Calculated properties

[DFT-HSE06] near-interface hydrogen interstitial in Al2O3/4H-SiC(0001), 4.8 Å into the 4H-SiC from interface 2, the C face, (000-1), of 4H-SiC against Al2O3, bonded to 1 C + 1 Si at charge +1, bonded to 3 Si at charge -1 (remark: one site in one model; shallow levels aren't counted): favoured charge state with the Fermi energy at the 4H-SiC VBM = 1 e, equilibrium defect charge with E_F aligned to the bottom of the conduction band of 4H-SiC = -1 e
[LAK on r²SCAN geometries] amorphous indium gallium zinc oxide with an atomic ratio of In:Ga:Zn = 3:1:1, O atom (neighbours Ga at 2.10 Å (which has 5 O), In at 2.16 Å (6 O), In at 2.17 Å (6 O), In at 2.28 Å (4 O); 3.08 Å from the defect) at an O vacancy (charge +1; the missing O was bonded to 4 In; nearest metals In at 2.1 Å, In at 2.2 Å, In at 2.6 Å, In at 2.6 Å and In at 3.7 Å) (remark: not checked against measurements; a learned potential made the glass; it may ionize in a larger cell; this form is never the stable one in HSE06): contact hyperfine parameter for O-17 = -61.3 MHz, smallest-magnitude ¹⁷O A-tensor principal component = -53.1 MHz, ¹⁷O hyperfine tensor eigenvalue of second-largest magnitude = -53.3 MHz, principal value of A(¹⁷O) with the largest magnitude = -77.4 MHz
[PBEsol ΔSCF on r²SCAN geometries] quartz (silica) (P3221), C_i, charge -2, atom: Si with 3 O at 1.64 to 1.67 Å and 1 C at 1.75 Å, 1.8 Å from the defect (remark: such values missed their lab check; the frozen core may make Si's shifts 10 to 20% too large): E_B(Si 2p) − E_B(Si 2p, perfect crystal) = -3.25 eV
[rev-vdW-DF2] the reaction SiH2I2* → SiHI2* + H* on Ni-terminated δ-Ni2Si(100) (axes b < a < c) (remark: this method missed its lab check; it probably has a faster way to split): E_TS relative to the gas-phase reactant = -2.46 eV
[detailed balance with unit sticking on RPBE//rev-vdW-DF2] Mo(321) with adsorbed C2H2 (remark: the same calculation in rev-vdW-DF2 missed its lab check on binding energies): desorption rate constant at 200 °C, log10(k/s⁻¹) = -16.2, desorption rate constant at 300 °C, log10(k/s⁻¹) = -10.4, desorption rate constant at 400 °C, log10(k/s⁻¹) = -6.4
[PBEsol ΔSCF on r²SCAN+rVV10 geometries] clean (-111) face of HfO2 in the monoclinic phase, C atom (bonded to 2 H, N and C, and to Hf of the surface) of intact adsorbed Hf(NEtMe)4, 0.76 nm⁻² coverage (remark: not checked against measurements): shift in C 1s core binding energy relative to carbon attached to 2 H, N and another C in Hf(NMeEt)4 gas = 0.01 eV
[HSE06 ΔSCF on r²SCAN geometries] wurtzite gallium nitride, Mg_Ga–H_i, charge 0, atom: Mg with 4 N at 2.02 to 2.16 Å, part of the defect (remark: such values missed their lab check, which had only other elements; the frozen core may make Mg's shifts 10 to 20% too large): Mg 2p core-level binding energy shift relative to substitutional Mg on the Ga site in charge state -1 = 1.26 eV
[B2GP-PLYP-D3(BJ)//ωB97X-D3(BJ)] electron attachment to an isolated CH2FCF3 molecule with dissociation into neutral CF3 and the CH2F⁻ anion, parent molecule: 1,1,1,2-tetrafluoroethane (remark: not checked against measurements): thermochemical threshold E_th(0 K) = 3.94 eV